r²SCAN-L run on Co1 O6 Rh1 Sr1 in #149, Vac_O⁰, 27-atom cell, from the pure elements (remark: doubtful: it includes the strain energy of another functional's geometry) finished: formation energy E_f = 1.46 eV
r²SCAN+D3(BJ)-ATM run on double perovskite CaHe₂ZrF₆, (1 1 0) slab, 9.0 Å film finished: surface formation energy = 0.67 J/m²
WC run on ZnBi2F8 in C2/m, (010) surface, 3.7 Å film (remark: doubtful: it includes the strain energy of another functional's geometry) finished: surface formation energy = 0.46 J/m²
HSE06+BSE run on Ge3Si2 in I41/amd, (001) surface, 7.0 Å film, hydrogen-capped finished: exciton binding energy (lowest direct state) = 0.558 eV, first bright exciton energy E_X = 2.147 eV
DFT-PBEsol run on Pd1 Sr3 in #63, Ba_Sr (14-fold site), 1 in 18 finished: density of states within about 0.4 eV of the Fermi energy = 0.692 states/eV per atom
HISS run on Cd1 Cl2 F2 Rb2 in #139 finished: calculated E_g = 6.08 eV
PET-OMat-S (machine-learned potential) run on Co1 Cu2 Ni2 in #164, Pd_Co, 1 in 7 finished: substitution energy = 0.18 eV
hybrid DFT (HSE06) run on Ba4Sr2AlGaO2 in I4/mmm (remark: doubtful: the cell and its end members may not have kept one structure) finished: energy of mixing ΔE_mix (reference states: Ba₂SrAlO and Ba₂SrGaO, both in space group P4/mmm) = 0.136 meV per atom